Calculated properties

1. ordered ZnSe₀.₅S₀.₅ (P4̄m2): r2SCAN+rVV10 magnetization M 0.00 Bohr magnetons per atom